Computed values

According to DFT-PBEsol, ScTaPd6 [P4/mmm] (-1.5% uniaxial strain along [110]) has a mean lateral strain ε$_{lat}$ of 0.421 %.
According to PBE+D3(BJ), Al2SeS [P-6m2] has a formation energy per atom of -0.78 eV/atom.